Simulation summary

Q: What does DFT-r2SCAN give for Pt9Rh2Co (P4/mmm)?
A: The maximum sphere-projected spin moment is 2.33 μB.

Task: estimate the r2SCAN+U result for FrMnAtO6 (P312).
Answer: maximum sphere-projected spin moment 2.58 μB

Q: What does r2SCAN+U give for V3Sc2O8 (P-1)?
A: The maximum sphere-projected spin moment is 1.47 μB.

Q: What does r2SCAN+U+rVV10 give for CrSbO2F6 (P-1)?
A: The maximum sphere-projected spin moment is 0.80 μB.

Q: What does DFT-r2SCAN give for Sn2Zn2Eu (P4/nmm)?
A: The maximum sphere-projected spin moment is 6.92 μB.

Q: What does DFT-r2SCAN give for CrTaHf (Imma)?
A: The maximum sphere-projected spin moment is 2.17 μB, the avg. spin splitting (VBM − 1 eV to VBM) is 0.145 eV, the average spin splitting in the lowest 1 eV of unoccupied states is 0.14 eV, the largest transport spin polarization is 22 % and the energy difference E_non-AM − E_AM between the most stable non-altermagnetic and altermagnetic orders is 7.3 meV per magnetic atom.

Q: What does r2SCAN+U give for PtMn2Ba3O9 (R-3m)?
A: The maximum sphere-projected spin moment is 2.60 μB.

Task: estimate the DFT-r2SCAN result for CoYH4 (Cmcm).
Answer: maximum sphere-projected spin moment 1.22 μB

Task: estimate the DFT-r2SCAN result for TaAgBa2O6 (Fm-3m).
Answer: maximum sphere-projected spin moment 0.64 μB

Task: estimate the DFT-r2SCAN result for Al4TiSc5 (P4/mmm).
Answer: maximum sphere-projected spin moment 1.24 μB

Q: What does DFT-r2SCAN give for Sn3GaTi5 (P63/mcm)?
A: The maximum sphere-projected spin moment is 0.30 μB.

Task: estimate the r2SCAN+rVV10 result for PaNa2Se3 (C2/m).
Answer: maximum sphere-projected spin moment 0.98 μB

Q: What does r2SCAN+U give for Mo5O12F3 (P1)?
A: The maximum sphere-projected spin moment is 0.63 μB.

Task: estimate the DFT-r2SCAN result for PtCo2Sc6 (Immm).
Answer: maximum sphere-projected spin moment 0.81 μB

Task: estimate the DFT-r2SCAN result for La3MnAl3Sn2 (P-62m).
Answer: maximum sphere-projected spin moment 3.75 μB

Task: estimate the DFT-r2SCAN result for Li2TlPuO6 (R3).
Answer: maximum sphere-projected spin moment 1.19 μB

Q: What does r2SCAN+U give for MoSr2Na3O6 (C2/m)?
A: The maximum sphere-projected spin moment is 0.57 μB.

Task: estimate the DFT-r2SCAN result for Ir9Fe2Cr (P4/mmm).
Answer: maximum sphere-projected spin moment 3.22 μB

Q: What does r2SCAN+U give for Mn2Ge3O8 (C2/m)?
A: The maximum sphere-projected spin moment is 4.19 μB.

Q: What does r2SCAN+U give for LiCoSe2O8 (C2/m)?
A: The maximum sphere-projected spin moment is 3.03 μB.

Q: What does DFT-r2SCAN give for Na3LiRu2O6 (C2/m)?
A: The maximum sphere-projected spin moment is 1.12 μB.

Q: What does r2SCAN+rVV10 give for Tc2VO9 (Cmc21)?
A: The maximum sphere-projected spin moment is 0.52 μB and the energy difference E_non-AM − E_AM between the most stable non-altermagnetic and altermagnetic orders is -27 meV per magnetic atom.

Task: estimate the DFT-r2SCAN result for PtFeP (P4/nmm).
Answer: maximum sphere-projected spin moment 1.68 μB

Q: What does r2SCAN+U give for Cu3YBa2O6F (Pmmm)?
A: The maximum sphere-projected spin moment is 0.59 μB.